amorphous Al2O3 with 7.2 F per nm², surface Al atom (bonded to F and 3 O, and to 2 F of the adsorbate; 3.4 Å below the adsorbate-free surface's top heavy atom) beside intact adsorbed SiF4, coverage 0.90 per nm²; PBEsol ΔSCF on r²SCAN+rVV10 geometries (remark: its lab check passed, but had no case like this; one small patch, and a learned potential made the glass; the surface is metastable, as it has a lower form; its calibration, in a metal, may not carry over; at best metastable, as a reacted form is lower; a bond of the surface opens); BE(Al 2p3/2) relative to E$_{vac}$ of the surface prior to adsorption (single-line experimental calibration): 81.47 eV
clean AlN(10-10) slab, surface Al atom (bonded to 3 N, and to Cl of the adsorbate; level with the adsorbate-free surface's top heavy atom) beside reacted AlMe2Cl (split into CH3AlCl (on Al and N) and CH3 (on Al)), coverage 1.08 per nm²; PBEsol ΔSCF on r²SCAN+rVV10 geometries (remark: its lab check passed, but had no case like this; its calibration, in a metal, may not carry over; other products may be lower); BE(Al 2p3/2) relative to E$_{vac}$ of the surface prior to adsorption (single-line experimental calibration): 78.10 eV
bare NiAl(110), surface Al atom (bonded to 6 Ni and 3 Al, and to Cl of the adsorbate; 0.1 Å above the adsorbate-free surface's top heavy atom; one of 4 alike) beside intact adsorbed HfCl4, coverage 1.08 per nm²; r²SCAN ΔSCF on r²SCAN+rVV10 geometries (remark: its lab check passed, but had no case like this; its calibration, in a metal, may not carry over); Al 2p3/2 core-electron binding energy (CEBE) from E$_{F}$ on a scale anchored to one measured line: 72.76 eV
clean RuAl(110) slab, surface Al atom (bonded to 6 Ru and 2 Al, and to Si of the adsorbate; 0.2 Å above the adsorbate-free surface's top heavy atom) beside reacted SiH3(NiPr2) (split into C6H15NSi (on Al and Ru) and 2 × H (on Ru)), coverage 1.00 per nm²; RPBE ΔSCF on r²SCAN+rVV10 geometries (remark: its lab check passed, but had no case like this; its calibration, in a metal, may not carry over; other products may be lower); Al 2p3/2 core-electron binding energy (CEBE) from E$_{F}$ on a scale anchored to one measured line: 72.36 eV